Within r2SCAN meta-GGA, the Σ83 (992)[1-10] symmetric tilt grain boundary in bcc W (remark: this method missed its lab check) is found to have a GB energy of 2.458 J/m2 and an interfacial excess volume per unit area of 0.28 Å.
Within RPBE, hcp Ru (11-28)[1-100] symmetric tilt grain boundary (remark: the same calculation in r2SCAN missed its lab check) is found to have a GB energy of 1.935 J/m2.
Within DFT (PBEsol), the Σ37 (750)[001] symmetric tilt grain boundary in fcc Al (remark: the same calculation in r2SCAN missed its lab check) is found to have a GB energy of 0.493 J/m2.
Within r2SCAN meta-GGA, the Σ53 (6-41)[11-2] symmetric tilt grain boundary in fcc Cu (remark: this method missed its lab check; may depend on the cell's size) is found to have a GB energy of 0.781 J/m2 and an interfacial excess volume per unit area of 0.27 Å.
Within DFT (PBEsol), the Σ57 (227)[1-10] symmetric tilt grain boundary in fcc Rh (remark: the same calculation in r2SCAN missed its lab check) is found to have a GB energy of 1.278 J/m2.
Within DFT (PBEsol), the Σ79 (10 7 3)[-111] symmetric tilt grain boundary in bcc Mo (remark: the same calculation in r2SCAN missed its lab check) is found to have a GB energy of 2.069 J/m2.